* lutetium orthovanadate (LuVO$_{4}$) in P2$_{1}$, no. 4, on the lattice of LuNbO4: PW91 (remark: doubtful) orientationally averaged effective hole mass (harmonic average) 2.081 m0
* ordered Sn$_{0.5}$Si$_{0.5}$Se$_{2}$ in C2, no. 5, -3% biaxial strain in the (010) plane: PBEsol orientationally averaged effective hole mass (harmonic average) 0.753 m0, strain energy per atom 3.742 meV per atom, half-trace of the in-plane stress tensor (compression negative) -0.634 GPa
* Ga$_{2}$AlN$_{3}$ in P3m1, no. 156, at 12 GPa: PW91 orientationally averaged effective hole mass (harmonic average) 0.657 m0
* Ga$_{3}$PAs$_{2}$ in P3m1, no. 156: AM05 orientationally averaged effective hole mass (harmonic average) 0.152 m0